## intermediate state in Si-O bond cleavage by HF2⁻(aq) in SiO2 represented by the cluster Si(OH)2F-OSi(OH)3, 1 further explicit water, etchant at 1 mol/L, associative path; at this point: adduct
B3LYP-D4/C-PCM results
Si-O distance (bond to the leaving group): 1.665 Å

## second intermediate state on the reaction path for Si–O bond rupture by HF in water-solvated Si(OH)3-OSi(OH)3 (cluster model for SiO2), 2 further explicit waters, etchant at 1 mol/L, associative path; at this point: adduct
B3LYP-D4/C-PCM results
Si-O distance (bond to the leaving group): 1.984 Å
Si-F distance (new bond): 1.675 Å
angle between the new bond and the bond to the leaving group: 179 degrees

## aqueous Si(C6H5)(OH)2-OSiH3, before any attack on the bond shown by the dash
B3LYP-D4/C-PCM results
Si-O distance (bond to the leaving group): 1.632 Å

## third transition state in the aqueous cleavage of the Si-O bond of Si(OH)3-OH by water (helped by H2PO4⁻), 3 further explicit waters, etchant at 1 mol/L, associative path; at this point: Si-O breaks
B3LYP-D4/C-PCM results
Si-O distance (bond to the leaving group): 2.308 Å
magnitude of the imaginary frequency: 151 cm-1